DFT results

DFT-PBE gives the (0001) surface of ReFe3 [#194] (film thickness 8.1 Å) a specific surface energy of 2.8 J/m².
DFT (LDA) predicts that the (0001) surface of In2S3 [R-3c] (5.9 Å film) has an ionization energy of 6.1 eV.